Calculated properties

We ran GGA-PBEsol on rhombohedral indium gallium zinc oxide (space group R3m) (ε = +3% along [0001], all other strain components zero) and found that its CBM effective mass is 0.17 mₑ. As measured, unstrained InGaZnO4 (amorphous) has an electron mass of 0.34 m_e. When LiBiO3 (space group R-3c) is calculated with r²SCAN, the CBM effective mass is 0.56 mₑ. When monoclinic ordered Ge0.5Si0.5O2 (space group P2_1/c) (ε = +2.25% along [001], all other strain components zero) is calculated with PBE+D3, the CBM effective mass is 0.34 mₑ. When gamma-silver sulfoiodide is calculated with rSCAN, the CBM effective mass is 0.19 mₑ. When defect chalcopyrite mercury selenogallate (space group I-4) (-2% equibiaxial strain in (001)) is calculated with GGA-PBEsol, the CBM effective mass is 0.10 mₑ. We ran LDA on cubic antiperovskite Na3OCl (+2% equibiaxial strain in (111)) and found that its CBM effective mass is 0.35 mₑ. When ferruccite (NaBF4) (space group Cmcm) (+3.6% shear strain between [010] and [001]) is calculated with GGA-PBEsol, the CBM effective mass is 0.64 mₑ. We ran GGA-PBE on Pb2SnHfS6 (space group Amm2) (on the lattice of Pb2SnTiS6) and found that its CBM effective mass is 0.89 mₑ. When rhombohedral Ga1 Lu1 O3 (space group R3c) is calculated with LDA (VWN), the CBM effective mass is 0.36 mₑ. We ran PBE+SOC on monoclinic Hg2 Pb2 S1 Se3 (space group Pm) and found that its CBM effective mass is 0.14 mₑ. We ran GGA-PBEsol on monoclinic Al4 As5 Ga3 P2 (space group Cm) (remark: doubtful) and found that its CBM effective mass is 0.34 mₑ. When MgCdZnS3 (space group P3m1) is calculated with GGA-PBE, the CBM effective mass is 0.25 mₑ.